DFT (PBE) run on rhombohedral Al4C3 [R-3m], -3% biaxial strain in the (0001) plane finished: E_strained − E_unstrained = 29.88 meV atom⁻¹, average in-plane stress (tensile positive) = -14.51 GPa